Q: What does r2SCAN give for In6TeO12 (R-3) (temperature: 300)?
A: The lattice thermal conductivity along [001] at room temperature obtained by solving the BTE with r2SCAN force constants is 6.12 W m-1 K-1.

Task: estimate the r2SCAN result for ZrCu(110) surface (#129).
Answer: work function φ 4.1 eV

Q: What does HSE06 give for Zn5SeS4 (I-4m2)?
A: The computed band gap is 3.0 eV.

Q: What does r2SCAN give for BeSiP₂(010) surface (#26)?
A: The surface energy σ is 0.7 J m⁻².

Task: estimate the r2SCAN+rVV10 result for ReTeSe(100) surface (#216).
Answer: work function φ 4.7 eV

Task: estimate the r2SCAN result for the (01-12) surface of Pt5Al2O4 (P-3m1).
Answer: work function φ 5.2 eV

Q: What does r2SCAN give for ZnGa12O19 (R-3)?
A: The modulus of rigidity is 81 GPa and the E is 213 GPa.

Q: What does r2SCAN give for GaAlSiO4 (P63)?
A: The net magnetization is 0.0 Bohr magnetons per atom.

Task: estimate the r2SCAN result for TlIn2S4 (Fd-3m).
Answer: mean atomic volume 25 Å^3/atom

Task: estimate the r2SCAN+U+rVV10 result for TlPbMn₂SeBr₅ (#11).
Answer: compression modulus 27 GPa

Q: What does r2SCAN give for TbScSe₂(101̄1) surface (#164)?
A: The surface energy σ is 0.9 J m⁻².

Q: What does r2SCAN give for SrCa₂LaIr (#123)?
A: The mean atomic volume is 39 Å^3/atom.

Q: What does r2SCAN give for the (112̄1) facet of IrB (iridium monoboride) (#187)?
A: The work function φ is 5.0 eV.

Task: estimate the r2SCAN+U result for AgCuVO₄ (#62) (temperature: 300) (remark: without scattering by spins).
Answer: largest principal value of the r2SCAN+U BTE lattice thermal conductivity tensor at room temperature 1.62 W m-1 K-1, r2SCAN+U BTE mean phonon thermal conductivity at room temperature neglecting phonon-isotope scattering 1.52 W m-1 K-1, κL along a at room temperature (BTE, r2SCAN+U) 1.58 W m-1 K-1, lattice thermal conductivity along the b axis at room temperature (BTE, r2SCAN+U) 1.62 W m-1 K-1 and phonon thermal conductivity in the c direction at room temperature from the BTE with r2SCAN+U force constants 1.32 W m-1 K-1

Task: estimate the r2SCAN's bands fitted to HSE06's (with spin-orbit coupling) result for SnGeTeSe (#11) (temperature: 900, bands: hse06, doping: 19).
Answer: signed HSE06+SOC energy gap of the underlying bands (negative = overlap) 0.54 eV

Q: What does r2SCAN give for tetragonal ZrOS (P4/nmm)?
A: The formation energy from the elements is -2.8 eV atom⁻¹.

Task: estimate the TASK result for In₂Se₃ (diindium triselenide) (#186).
Answer: computed difference between the minimum direct gap and the fundamental gap with the TASK functional 0.42 eV

Q: What does HSE06 give for LuCuO2 (R-3m)?
A: The computed band gap is 3.9 eV.

Task: estimate the r2SCAN result for the (0001) surface of Mg3N2 (P-3m1).
Answer: surface energy σ 0.8 J m⁻²

Task: estimate the r2SCAN result for VSe (vanadium monoselenide) (#194).
Answer: phonon MFP at 50% of cumulative κL at room temperature from the Boltzmann transport equation with r2SCAN 24.0 nm and four-phonon scattering rate of heat-carrying phonons normalized to their total rate at room temperature (Boltzmann equation, r2SCAN functional) 10.0 %

Task: estimate the r2SCAN+rVV10 result for CdAl₂SiN₄ (#7).
Answer: mean atomic volume 11 Å^3/atom

Task: estimate the r2SCAN, at 300 K with vibrations result for ErGaO₃ (#185).
Answer: vibrationally corrected r²SCAN volume at room temperature 12.11 Å^3/atom

Q: What does r2SCAN give for ordered Ge₀.₂₅Si₀.₇₅(210) surface (#33)?
A: The surface energy σ is 1.3 J m⁻².

Q: What does HSE06 give for V₂SiS₄ (#227)?
A: The computed band gap is 1.6 eV.